Computed values

[PBE0+SOC] Cu2ZnGeTe4 (I-4), Na substituting for Cu (site 2 of 2), 1 in 8 (remark: doubtful): calculated max. energy gap near EF = 1.240 eV
[r²SCAN+rVV10] HfPtS2Se2 (P-3m1), I substituting for Se, 1 in 8: calculated max. energy gap near EF = 0.972 eV, calculated ε(lowest unoccupied) − ε(highest occupied) = 0.000 eV